Crystal  Symmetry  Case  Theory  Remark  Result
GeSiO$_4$  Cmmm, No. 65  -  LDA  -  lowest Γ-point phonon frequency excluding acoustic modes (imaginary reported as negative) 182.8 cm^-1; average ε$_∞$ 3.810; n$_{avg}$ (long-wavelength limit, mean over directions) 1.952
Al$_4$Ga$_3$Sb$_5$As$_2$  R3m, No. 160  -  PET-OMat-S (machine-learned potential)  -  lowest Γ-point phonon frequency excluding acoustic modes (imaginary reported as negative) 28.28 cm^-1
α-cristobalite SiO$_2$  P4$_1$2$_1$2, No. 92  pressurized to 1.5 GPa  PET-OMat-S (machine-learned potential)  -  lowest Γ-point phonon frequency excluding acoustic modes (imaginary reported as negative) 39.93 cm^-1
SnSi$_3$O$_8$  P3m1, No. 156  -  MACE-MPA-0 (machine-learned potential)  -  lowest Γ-point phonon frequency excluding acoustic modes (imaginary reported as negative) -207.2 cm^-1
W2MoSi6  C222  -2% biaxial strain in the (001) plane  PET-OMat-S (machine-learned potential)  -  lowest Γ-point phonon frequency excluding acoustic modes (imaginary reported as negative) 145.4 cm^-1
PbTiO3  Amm2  -0.75% biaxial strain in the (001) plane  PBE  -  lowest Γ-point phonon frequency excluding acoustic modes (imaginary reported as negative) 72.42 cm^-1
BC8 Si  -  -  EDIP (force field)  -  lowest Γ-point phonon frequency excluding acoustic modes (imaginary reported as negative) 97.07 cm^-1
SiGe  P-6m2, No. 187  -2% strain applied along the [11-20] axis  Tersoff (force field)  -  lowest Γ-point phonon frequency excluding acoustic modes (imaginary reported as negative) 125.9 cm^-1
Cu$_2$AlGaO$_4$  P-3m1, No. 164  -  r2SCAN  -  lowest Γ-point phonon frequency excluding acoustic modes (imaginary reported as negative) 63.28 cm^-1
TiSnO  P3m1, No. 156  -  MACE-MPA-0 (machine-learned potential)  doubtful: it relaxed to a cell whose proportions differ from the given one's by over 8%  lowest Γ-point phonon frequency excluding acoustic modes (imaginary reported as negative) 74.26 cm^-1
Sn$_4$O$_7$Te  Pmm2, No. 25  -  MACE-MPA-0 (machine-learned potential)  -  lowest Γ-point phonon frequency excluding acoustic modes (imaginary reported as negative) -28.96 cm^-1
MgCdS2  P3m1  -1% uniaxial strain along [1-100]  PBE  -  lowest Γ-point phonon frequency excluding acoustic modes (imaginary reported as negative) 63.03 cm^-1; average ε$_∞$ 4.895; n$_{avg}$ (long-wavelength limit, mean over directions) 2.212
Cs2GeI6  Fm-3m  -2.4% uniaxial strain along [110]  SevenNet-0 (machine-learned potential)  -  lowest Γ-point phonon frequency excluding acoustic modes (imaginary reported as negative) 15.63 cm^-1
W$_2$Mo$_2$S$_5$Se$_3$  P3m1, No. 156  biaxial ε$_∥$ = +1.2%, (0001) plane  PET-MAD-S 1.6+D3(BJ) (machine-learned potential)  -  lowest Γ-point phonon frequency excluding acoustic modes (imaginary reported as negative) 13.40 cm^-1
PbAg$_4$Sb$_2$  R-3m, No. 166  -  PET-MAD-S 1.6 (machine-learned potential)  -  lowest Γ-point phonon frequency excluding acoustic modes (imaginary reported as negative) 32.30 cm^-1
PtS  P42/mmc  +3% biaxial strain in the (100) plane, other dimensions held  GFN1-xTB (tight binding)  -  lowest Γ-point phonon frequency excluding acoustic modes (imaginary reported as negative) 73.19 cm^-1
CaPb$_3$I$_8$  -  nanosheet  RPBE  -  lowest Γ-point phonon frequency excluding acoustic modes (imaginary reported as negative) 24.97 cm^-1
RuIrO$_3$  R3c, No. 161  -  PET-OMat-S (machine-learned potential)  doubtful: it relaxed to a cell whose proportions differ from the given one's by over 8%  lowest Γ-point phonon frequency excluding acoustic modes (imaginary reported as negative) 151.1 cm^-1
W$_2$Mo$_2$S$_7$Se  P3m1, No. 156  -  GFN1-xTB (tight binding)  -  lowest Γ-point phonon frequency excluding acoustic modes (imaginary reported as negative) 14.52 cm^-1
InYAl$_2$N$_4$  P-42m, No. 111  -  PBEsol  -  lowest Γ-point phonon frequency excluding acoustic modes (imaginary reported as negative) 135.1 cm^-1; average ε$_∞$ 6.329; n$_{avg}$ (long-wavelength limit, mean over directions) 2.516
Mg$_2$H$_2$O$_3$  -  nanosheet, +1.5% in-plane biaxial strain  PBEsol  -  lowest Γ-point phonon frequency excluding acoustic modes (imaginary reported as negative) 133.8 cm^-1
BiAl3O6  Cm  -  MACE-MPA-0 (machine-learned potential)  -  lowest Γ-point phonon frequency excluding acoustic modes (imaginary reported as negative) 67.65 cm^-1
NiCu2Al  F-43m  at 3 GPa  EAM (force field)  -  lowest Γ-point phonon frequency excluding acoustic modes (imaginary reported as negative) 178.5 cm^-1
Na$_3$HI$_2$  P4/mmm, No. 123  -  PBE+D3(BJ)  -  lowest Γ-point phonon frequency excluding acoustic modes (imaginary reported as negative) -142.4 cm^-1
HfTaN$_2$  P-6m2, No. 187  -  PET-OMat-S (machine-learned potential)  -  lowest Γ-point phonon frequency excluding acoustic modes (imaginary reported as negative) 121.0 cm^-1
rock-salt TiN  Fm-3m, No. 225  -1.2% strain applied along the [111] axis  SevenNet-0 (machine-learned potential)  -  lowest Γ-point phonon frequency excluding acoustic modes (imaginary reported as negative) 485.7 cm^-1
La2S2Te  P-3m1  -  SevenNet-0 (machine-learned potential)  -  lowest Γ-point phonon frequency excluding acoustic modes (imaginary reported as negative) 68.29 cm^-1
NiZnSn$_2$  P-3m1, No. 164  pressurized to 5 GPa  LDA  -  lowest Γ-point phonon frequency excluding acoustic modes (imaginary reported as negative) 136.5 cm^-1
IrSe2  Pa-3  -  PBE  -  lowest Γ-point phonon frequency excluding acoustic modes (imaginary reported as negative) 25.95 cm^-1
As$_2$S$_3$  C2/m, No. 12  -  r²SCAN+D3(BJ)  -  lowest Γ-point phonon frequency excluding acoustic modes (imaginary reported as negative) 57.62 cm^-1
TiSiO$_4$  F-43m, No. 216  -  PBEsol  -  lowest Γ-point phonon frequency excluding acoustic modes (imaginary reported as negative) 18.86 cm^-1
Al$_2$AsSb  R3m, No. 160  biaxial ε$_∥$ = +0.8%, (10-10) plane  SevenNet-0 (machine-learned potential)  -  lowest Γ-point phonon frequency excluding acoustic modes (imaginary reported as negative) 66.69 cm^-1